DFT results

Calculations on an O vacancy with added H near the interface of amorphous Al2O3 on β-Ga2O3(-201) (1.1 Å into the β-Ga2O3 from interface 1) with r2SCAN meta-GGA (remark: one site in one model; shallow levels aren't counted; the passivant doesn't stay bonded at the defect; its depth differs with its charge) yield a stable charge with the Fermi level at the VBM of β-Ga2O3 of 3 e and a stable charge with the Fermi level at the CBM of β-Ga2O3 of 1 e.